Computed values

Within MACE-MPA-0 (machine-learned potential), Ta6FeBi2 in P-62m (remark: without LO-TO splitting) is found to have a highest phonon wavenumber at q = 0 (without LO–TO splitting) of 172 cm⁻¹.